Computed values

Q: What does DFT (PBEsol) give for manganese cobalt arsenide (MnCoAs₄) (space group P2/m)?
A: The formation enthalpy is -0.33 eV atom⁻¹.

Q: What does rev-vdW-DF2 give for an ultrathin sheet of cobaltous iodide (CoI₂) (bilayer, 0° twist, I over deeper-lying I)?
A: The vacuum work function is 4.79 eV.

Task: estimate the DFT (PBEsol) result for YNi₂ intermetallic (space group Fd-3m).
Answer: calculated E_g 0.00 eV

Q: What does PET-OMAD-S+D3(BJ) (machine-learned potential) give for ordered ZnTe₀.₅S₀.₅ (space group P-4m2)?
A: The formation enthalpy is -0.54 eV atom⁻¹.